DFT results

olivine-type Ca2SiSe4 | r2SCAN+rVV10 | heat capacity per unit mass at constant volume and 298 K 0.380 J g⁻¹ K⁻¹